Calculated properties

We ran PBEsol on Ti3Cr3Si2 in No. 155 and found that its density of states within about 0.4 eV of the Fermi level is 1.176 states/eV per atom and its energy of mixing from Ti3Si and Cr3Si in the Pm-3n structure is 36.77 meV/atom.